Computed values

## Lu₆MoSb₂ (#189)
r2SCAN+rVV10 results
elastic constant (C11): 127 GPa
elastic constant (C12): 52.9 GPa
elastic constant (C13): 46.7 GPa
elastic constant (C33): 104 GPa
elastic constant (C44): 59.3 GPa

## ZrRhAu₂ (#129)
DFT-r2SCAN results
elastic constant (C11): 219 GPa
elastic constant (C12): 138 GPa
elastic constant (C13): 151 GPa
elastic constant (C33): 218 GPa
elastic constant (C44): 75.4 GPa
elastic constant (C66): 62.1 GPa

## Np(SeO3)2 (P21/c)
DFT-r2SCAN results
elastic constant (C11): 143 GPa
elastic constant (C12): 38.0 GPa
elastic constant (C13): 24.3 GPa
elastic constant (C22): 98.8 GPa
elastic constant (C23): 33.3 GPa
elastic constant (C33): 51.3 GPa

## BaSrSi₄ (#20)
DFT-r2SCAN results
elastic constant (C44): 47.6 GPa
elastic constant (C55): 51.3 GPa
elastic constant (C66): 25.2 GPa